Calculated properties

We ran rev-vdW-DF2 on r2SCAN+rVV10 geometries on one N2 molecule in GeO₂ with an amorphous structure (at one cell's bottleneck, in a ring of 8 Ge and 8 O atoms, centred 1.38 Å from the nearest atom of the undisturbed glass, closest contact N to O 2.63 Å) (remark: not checked against measurements; a learned potential made the glass; bonds of the glass change) and found that its permeation activation energy EP (maximum along the most favorable pathway through the glass, measured from the free gas) is 1.50 eV and its diffusion energy barrier ΔE_diff (top of the easiest pathway through the glass, with the lowest-energy site as zero) is 1.79 eV. We ran r2SCAN+rVV10 on one CO2 molecule in BSG dielectric containing four boron atoms per 15 silicon atoms (represented by Si₃₀B₈O₇₂) (at one cell's bottleneck, in a ring of 6 Si, 2 B and 8 O atoms, centred 1.98 Å from the nearest atom of the undisturbed glass, closest contact C to O 2.32 Å) (remark: not checked against measurements; the glass is a bond-switching model) and found that its permeation activation energy EP (maximum along the most favorable pathway through the glass, measured from the free gas) is 0.71 eV, its diffusion energy barrier ΔE_diff (top of the easiest pathway through the glass, with the lowest-energy site as zero) is 1.27 eV and its zero-point energy correction to the permeation barrier is 0.04 eV. We ran r2SCAN on r2SCAN+rVV10 geometries on one N2 molecule in a-SiOₓ (x = 1.5, Si₄₄O₆₆ model) (at one cell's bottleneck, in a ring of 7 Si and 7 O atoms, centred 2.27 Å from the nearest atom of the undisturbed glass, closest contact N to O 2.54 Å) (remark: not checked against measurements; the glass is a bond-switching model; the top is approximate, as no saddle converged) and found that its permeation activation energy EP (maximum along the most favorable pathway through the glass, measured from the free gas) is 1.20 eV. When one H2O molecule in Hf₂Si₂O₅N₂ with an amorphous structure (at one cell's bottleneck, in a ring of 2 Hf, 4 Si, 1 N and 5 O atoms, centred 1.72 Å from the nearest atom of the undisturbed glass, closest contact H to O 1.38 Å) is calculated with r2SCAN+rVV10 (remark: not checked against measurements; a learned potential made the glass; for the intact gas, which may also react with the glass), the permeation activation energy EP (maximum along the most favorable pathway through the glass, measured from the free gas) is 0.92 eV, the diffusion energy barrier ΔE_diff (top of the easiest pathway through the glass, with the lowest-energy site as zero) is 1.81 eV and the zero-point energy correction to the permeation barrier is 0.12 eV. We ran PBE0-D3(BJ) on r2SCAN+rVV10 geometries on one N2 molecule in TiSi₂O₆ with an amorphous structure (at one cell's bottleneck, in a ring of 2 Ti, 4 Si and 6 O atoms, centred 1.89 Å from the nearest atom of the undisturbed glass, closest contact N to O 2.52 Å) (remark: not checked against measurements; a learned potential made the glass) and found that its permeation activation energy EP (maximum along the most favorable pathway through the glass, measured from the free gas) is 1.14 eV and its diffusion energy barrier ΔE_diff (top of the easiest pathway through the glass, with the lowest-energy site as zero) is 1.42 eV. We ran PBE0-D3(BJ) on r2SCAN+rVV10 geometries on one N2 molecule in GeS₂ with an amorphous structure (bottleneck geometry for a single cell: centre to nearest atom of the empty glass 2.48 Å, shortest guest–glass separation N···S 2.76 Å) (remark: not checked against measurements; a learned potential made the glass; one of the path's saddles is unconfirmed, so the barrier may be too low) and found that its permeation activation energy EP (maximum along the most favorable pathway through the glass, measured from the free gas) is 0.50 eV and its diffusion energy barrier ΔE_diff (top of the easiest pathway through the glass, with the lowest-energy site as zero) is 0.72 eV. When one He atom in LaAlO₃ with an amorphous structure (at one cell's bottleneck, in a ring of 2 Al, 2 La and 4 O atoms, centred 1.2 Å from the nearest atom of the undisturbed glass, closest contact He to O 2.18 Å) is calculated with PBE0-D3(BJ) on r2SCAN+rVV10 geometries (remark: not checked against measurements; a learned potential made the glass; bonds of the glass change), the permeation activation energy EP (maximum along the most favorable pathway through the glass, measured from the free gas) is 1.18 eV and the diffusion energy barrier ΔE_diff (top of the easiest pathway through the glass, with the lowest-energy site as zero) is 0.98 eV. When one He atom in amorphous SnO2 (at one cell's bottleneck, in a ring of 4 Sn and 4 O atoms, centred 1.56 Å from the nearest atom of the undisturbed glass, closest contacts He to O 1.96 Å and He to O 1.98 Å) is calculated with r2SCAN on r2SCAN+rVV10 geometries (remark: not checked against measurements; a learned potential made the glass), the permeation activation energy EP (maximum along the most favorable pathway through the glass, measured from the free gas) is 1.87 eV and the diffusion energy barrier ΔE_diff (top of the easiest pathway through the glass, with the lowest-energy site as zero) is 1.37 eV.